Calculated properties

crystal  symmetry  case  method  volume [Å³ per atom]
In2AlP3  C2/m, monoclinic  (001)-plane biaxial strain: +0.75%  PET-OMAD-S (machine-learned potential)  19